Computed values

crystal, space group, case, functional, result
Cu, Fm-3m, "Al_Cu–F_Cu defect pair, 108-site supercell, pair separation 1.80 Å, lattice-site separation 2.53 Å, 4 common host neighbors", DFT (r2SCAN), V_rel(pair) − ΣV_rel(isolated defects) 1.7 Å^3; maximum displacement d_max of the host atoms 0.13 angstrom; q_Bader(Al) 1.90 e; closest Al-Cu contact 2.51 angstrom; distance of the aluminum atom from its nominal lattice position 0.04 angstrom; q_Bader(F) -0.88 e
Al, Fm-3m, "Mn-F pair (Mn on Al's site and F off-centre on a vacant Al site), 108-site supercell, 4.26 Å apart, on lattice sites 2.82 Å apart, sharing no host neighbours, F beside 3 Al", DFT (r2SCAN), V_rel(pair) − ΣV_rel(isolated defects) 1.3 Å^3; maximum displacement d_max of the host atoms 0.17 angstrom; q_Bader(Mn) -0.34 e; closest Mn-Al contact 2.74 angstrom; distance of the manganese atom from its nominal lattice position 0.06 angstrom; q_Bader(F) -1.05 e